DFT (r2SCAN) predicts that Si-doped Σ5 (310)[001] symmetric tilt grain boundary of bcc Ta (substituting for Ta 0.8 Å from the boundary plane, one solute atom per 1.04 nm²) (remark: this method missed its lab check) has a solute segregation energy, referenced to a substitutional site in bulk Ta (negative values favour segregation) of -1.18 eV.